{"formula": "Zn2Sn2SbP3", "sg": "C2", "case": "(100) surface", "xc": "r2SCAN+rVV10", "surface energy [J/m²]": 0.82}
{"formula": "ZrSnO4", "sg": "P2/c", "xc": "r2SCAN", "high-frequency dielectric constant": 4.38, "frequency of the lowest-lying optic mode at the zone centre [1/cm]": 135, "highest Γ-point phonon frequency including LO–TO splitting [1/cm]": 753}
{"formula": "La2Rh4SnSb3", "sg": "P-4m2", "xc": "r2SCAN+rVV10", "surface energy γ of the lowest-energy face in its most stable termination [J/m²]": 1.12}
{"formula": "AsPt₅Zn", "sg": "P4/mmm, No. 123", "xc": "r2SCAN+rVV10", "shear modulus [GPa]": 77, "E [GPa]": 208}